Calculated properties

According to r²SCAN+D3(BJ), monoclinic ordered HgTe<sub>0.25</sub>Se<sub>0.75</sub> [Pm] has a volume of 29.1 Å³ per atom.
According to N12, tetragonal RbNa<sub>2</sub>TaSe<sub>4</sub> [I-42m] has a volume of 31.7 Å³ per atom.
At the HISS level, SiGe8C [R3m] shows a volume of 20.0 Å³ per atom.
According to PET-OMAD-S (machine-learned potential), triclinic ordered PbHg<sub>2</sub>Se<sub>1.5</sub>S<sub>1.5</sub> [P1] (+1% biaxial strain in the (001) plane) has a volume of 29.2 Å³ per atom.